First-principles data

| Compound | Symmetry | Theory | Result | experiment |
|---|---|---|---|---|
| monoclinic Li2ThTeO6 | No. 4 | DFT (r2SCAN) | formation energy -2.38 eV/atom | - |
| orthorhombic RbTiCl4 | No. 63 | r2SCAN+U | mass density 2.64 g/cm3; ΔE vs. competing phases 50 meV per atom | - |
| monoclinic Ba3Fe4CrO12 | No. 5 | r2SCAN+U | maximum magnetic moment on an individual atom 3.65 μB; saturation magnetization 0.00 T; ferromagnetic stabilization energy relative to the lowest competing magnetic order -318 meV per magnetic atom | - |
| triclinic Cs2Zn2(SO4)3 | No. 1 | DFT (r2SCAN) | volume per atom 18.8 A^3/atom | - |
| Cs2NaEuF6 | Fm-3m | DFT (r2SCAN) | B0 37 GPa | - |
| tetragonal BaRh2Ga2 | No. 139 | DFT (r2SCAN) | volume per atom 20.8 A^3/atom | - |
| monoclinic GaSeBr | No. 14 | r2SCAN+rVV10 | mass density 4.58 g/cm3; ΔE vs. competing phases 6 meV per atom; atomisation energy per atom 3.23 eV/atom | GaSeBr (phase not stated): density = 3.96 g/cm³ |
| cubic antiperovskite Ba3BiN | - | DFT (r2SCAN) | formation energy -0.98 eV/atom | - |